Computed values

crystal  symmetry  theory  calculated density [g cm⁻³]  average nearest-neighbor distance ⟨d_NN⟩ [Å]  a-axis lattice constant [Å]  c-axis lattice parameter [Å]  average of the 12 shortest interatomic distances from the Eu site [Å]
EuLaPt2Zn2  P-3m1, no. 164  PBEsol  10.64  2.742  4.403  7.548  3.149